Simulation summary

With r2SCAN+U, we obtain for tetragonal LiFe(O2)2 in P4_2/n a max. atomic moment of 3.63 μ_B, a μ_0M_s of 0.00 T and a ferromagnetic stabilization energy relative to the lowest competing magnetic order of -94 meV per magnetic atom.